Calculated properties

NiCoO<sub>2</sub> in R-3m, +3.6% (0001) biaxial strain, out-of-plane dimension fixed
functional: GGA-PBEsol
remark: without LO-TO splitting
highest Γ-point phonon frequency: 673 cm⁻¹